Sr2IrCd (Cm) / SCAN+rVV10 / N(E) within ~0.4 eV of EF: 0.585 states/eV per atom
PbSnSeS (Pmm2), +3% biaxial strain in the (100) plane, other dimensions held / r2SCAN meta-GGA (remark: without LO-TO splitting) / maximum zone-center phonon frequency (no LO-TO splitting): 211 cm-1
Mg2CuAu4 (I4/mmm) / LDA (VWN) (remark: doubtful) / N(E) within ~0.2 eV of EF: 0.342 states/eV per atom
VRuCo2 (P4/mmm) / DFT-LDA (remark: without LO-TO splitting) / maximum zone-center phonon frequency (no LO-TO splitting): 250 cm-1
TaPd (P4/nmm), +1.6% uniaxial strain along [100] / EAM (force field) / volume per atom: 17.2 A^3/atom
BSi2P (I-42d), at 8 GPa / r2SCAN meta-GGA (remark: without LO-TO splitting) / maximum zone-center phonon frequency (no LO-TO splitting): 821 cm-1
ScAg2Ga2 (I4/mmm) / DFT (PBEsol) / volume per atom: 18.0 A^3/atom
HfRh2Ga (I4/mmm) / r2SCAN meta-GGA / volume per atom: 15.3 A^3/atom
Y2NiGe (Amm2) / DFT (PBEsol) / bulk modulus K: 84 GPa
ordered Sn0.5Ge0.5 (F-43m), at 2 GPa / HSE06 hybrid DFT (remark: doubtful) / theoretical direct gap Eg,dir: 0.283 eV
ordered Ge0.5Si2.5C (Amm2), at 1.5 GPa / vdW-DF3-opt2 / volume per atom: 15.1 A^3/atom
CuAlI4 (I-4) / N12 (remark: doubtful: it relaxed to a cell whose proportions differ from the given one's by over 8%) / formation energy: -0.50 eV/atom